{"formula": "non-crystalline In–Ga–Zn oxide with [In]:[Ga]:[Zn] = 1:3:2", "case": "Ga atom (with a share of the trapped electrons; neighbours O at 1.89, 1.89 and 1.94 Å; nearest metal Ga at 2.39 Å; 2.52 Å from the defect) at an O vacancy (charge 0; the missing O was bonded to 3 Ga; nearest metals Ga at 1.6 Å, Ga at 2.5 Å, Zn at 2.6 Å, Ga at 2.6 Å and Ga at 3.3 Å)", "xc": "LAK ΔSCF on r²SCAN geometries", "remark": "not checked against measurements; a learned potential made the glass", "ΔEB(Ga 2p) with respect to the pristine-film Ga average [eV]": -0.11}
{"formula": "amorphous Ga-Zn oxide (Ga:Zn = 2:1)", "case": "Ga atom (with a share of the trapped electrons; neighbours O at 1.91, 1.94, 1.96 and 2.05 Å; nearest metal Zn at 2.59 Å; 1.55 Å from the defect) at an O vacancy (charge 0; the missing O was bonded to 2 Ga and 1 Zn; nearest metals Zn at 1.5 Å, Ga at 1.6 Å, Ga at 1.8 Å, Ga at 3.1 Å and Ga at 3.3 Å)", "xc": "r²SCAN ΔSCF", "remark": "not checked against measurements; a learned potential made the glass", "ΔEB(Ga 2p) with respect to the pristine-film Ga average [eV]": -0.44}
{"formula": "amorphous Ga-Zn oxide (Ga:Zn = 5:1)", "case": "Ga atom (with a share of the trapped electrons; neighbours O at 1.84, 1.89 and 1.93 Å; nearest metal Ga at 2.39 Å; 2.46 Å from the defect) at an O vacancy holding one H (charge -1; as H on metal; the missing O was bonded to 3 Ga; nearest metals Ga at 1.9 Å, Ga at 2.0 Å, Ga at 2.5 Å, Ga at 2.9 Å and Zn at 3.0 Å)", "xc": "r²SCAN ΔSCF", "remark": "not checked against measurements; a learned potential made the glass; metals trap two of the electrons; includes a lasting rearrangement of the glass; without the cell's charged background, about 0.2 eV higher per unit of positive charge", "ΔEB(Ga 2p) with respect to the pristine-film Ga average [eV]": -0.91}
{"formula": "non-crystalline In–Ga–Zn oxide with [In]:[Ga]:[Zn] = 1:2:1", "case": "Ga atom (with a share of the trapped electrons; neighbours O at 1.86, 1.87 and 1.92 Å; nearest metal In at 2.64 Å; 1.7 Å from the defect) at an O vacancy (charge 0; the missing O was bonded to 1 In, 1 Ga and 1 Zn; nearest metals In at 1.3 Å, Ga at 1.7 Å, Zn at 3.2 Å, In at 3.4 Å and Zn at 3.5 Å)", "xc": "r²SCAN ΔSCF", "remark": "not checked against measurements; a learned potential made the glass; includes a lasting rearrangement of the glass", "ΔEB(Ga 2p) with respect to the pristine-film Ga average [eV]": 0.11}
{"formula": "indium gallium oxide (amorphous, 1 In per 5 Ga)", "case": "Ga atom (neighbours O at 1.83, 1.86 and 1.87 Å; H at 1.58 Å; nearest metal Ga at 2.93 Å; 1.58 Å from the defect) at an O vacancy holding two H (charge 0; as two H on metals; the missing O was bonded to 3 Ga; nearest metals Ga at 1.9 Å, Ga at 2.0 Å, Ga at 2.1 Å, Ga at 3.7 Å and Ga at 3.9 Å)", "xc": "LAK ΔSCF on r²SCAN geometries", "remark": "not checked against measurements; a learned potential made the glass", "ΔEB(Ga 2p) with respect to the pristine-film Ga average [eV]": 0.18}